DFT results

We ran rev-vdW-DF2 on the reaction CH3CH2OH* → CH3CHOH* + H* on Mo(110) precovered with 5.3 I per nm² (1.12 nm² cell) (remark: this method missed its lab check on clean surfaces' barriers; the layer rearranges into a higher form than its reference, and a lower one may exist; the barrier may be too high, as the path starts above the reactants' lowest state) and found that its reaction barrier measured from the adsorbed reactant is 1.11 eV and its reverse activation barrier from the separately adsorbed products is 0.75 eV. When the reaction Rh(acac)(cod)* → Rh(cod)* + acac* on Rh(111) precovered with 7.6 O per nm² (1.57 nm² cell, acac: acetylacetonate, cod: 1,5-cyclooctadiene) is calculated with r2SCAN+rVV10//rev-vdW-DF2 (remark: the same calculation in rev-vdW-DF2 missed its lab check on clean surfaces' barriers; the layer rearranges into a higher form than its reference, and a lower one may exist; the layer has a lower arrangement that the search missed; the search may have missed a lower arrangement of the layer; the slab's lower magnetic state isn't used), the reaction barrier measured from the adsorbed reactant is 1.05 eV.